Computed values

* hexagonal NbReS2Se2 (P-6m2, No. 187): LDA (VWN) DOS within ~0.2 eV of EF 0.739 states/eV per atom